First-principles data

We ran r²SCAN0 on AgGa₃As₂Se₂ (P4̄m2, no. 115) and found that its calculated E_g (direct) is 1.812 eV.